{"compound": "MgPbSnS3", "space_group": "P3m1", "method": "r2SCAN", "electron effective mass [m0]": 0.31}
{"compound": "TaFeSb", "space_group": "P63mc", "method": "r2SCAN", "electron effective mass [m0]": 1.26}
{"compound": "Li2SrGeSe4", "space_group": "I-42m", "method": "PBEsol", "electron effective mass [m0]": 0.36}
{"compound": "Mg6SeS2Te3", "space_group": "No. 157", "system": "+1% biaxial strain in the (0001) plane", "method": "PBEsol", "electron effective mass [m0]": 0.22}
{"compound": "CdPb4Se5", "space_group": "I4/mmm", "system": "+1% biaxial strain in the (110) plane", "method": "PBEsol", "remark": "doubtful: the gap is so narrow that the bands may be inverted", "electron effective mass [m0]": 0.20}
{"compound": "Zr2HfSe6", "space_group": "No. 163", "method": "GLLB-SC", "electron effective mass [m0]": 0.53}
{"compound": "Mg3Zn4Se7", "space_group": "R3m", "method": "r²SCAN+SOC", "electron effective mass [m0]": 0.16}
{"compound": "C2H4N2O2", "space_group": "No. 14", "system": "at 1.5 GPa", "method": "rVV10", "electron effective mass [m0]": 1.21}
{"compound": "AgAlS2", "space_group": "Pna21", "method": "HSE06", "electron effective mass [m0]": 0.24}
{"compound": "cubic cesium silver bismuth bromide", "system": "at 3 GPa", "method": "PBEsol", "electron effective mass [m0]": 0.27}
{"compound": "ordered Sn0.5Ge0.5Se", "space_group": "No. 6", "method": "rev-vdW-DF2", "remark": "doubtful", "electron effective mass [m0]": 0.24}
{"compound": "Mg6TiSe8", "space_group": "Fm-3m", "method": "TM", "electron effective mass [m0]": 1.14}
{"compound": "Sn2CdO3", "space_group": "Pmn21", "system": "on the lattice of Sn2MgO3", "method": "LDA", "electron effective mass [m0]": 0.26}
{"compound": "Cs2H2SSe", "space_group": "No. 2", "method": "r2SCAN", "electron effective mass [m0]": 0.40}
{"compound": "Sc4SSeTe4", "space_group": "Cm", "method": "r²SCAN+D3(BJ)", "remark": "doubtful", "electron effective mass [m0]": 0.60}
{"compound": "Zn3HgSeTe3", "space_group": "No. 38", "method": "r2SCAN", "electron effective mass [m0]": 0.10}
{"compound": "C8H12O4", "space_group": "No. 2", "system": "at 6 GPa", "method": "r²SCAN+D3(BJ)", "electron effective mass [m0]": 2.88}
{"compound": "Sn2RbCsO3", "space_group": "No. 166", "system": "+1.2% shear strain between [1-100] and [0001]", "method": "r2SCAN", "electron effective mass [m0]": 0.32}
{"compound": "TiRbPO5", "space_group": "No. 33", "system": "at 5 GPa", "method": "HSE06", "remark": "doubtful", "electron effective mass [m0]": 1.97}
{"compound": "InGaSSe", "system": "sheet, +1.5% biaxial strain in its plane", "method": "WC", "electron effective mass [m0]": 0.31}
{"compound": "C7H7NO3S", "space_group": "No. 2", "method": "r²SCAN+rVV10", "electron effective mass [m0]": 2.57}
{"compound": "C20H16Br2", "space_group": "No. 2", "system": "+1.6% biaxial strain in the (001) plane", "method": "r²SCAN+rVV10", "remark": "doubtful", "electron effective mass [m0]": 1.63}
{"compound": "ordered GaTe0.5Se0.5", "space_group": "No. 186", "method": "r²SCAN+D3(BJ)", "remark": "doubtful", "electron effective mass [m0]": 0.14}
{"compound": "HgCu2SiSeS2Te", "space_group": "No. 8", "method": "r2SCAN", "remark": "doubtful", "electron effective mass [m0]": 0.22}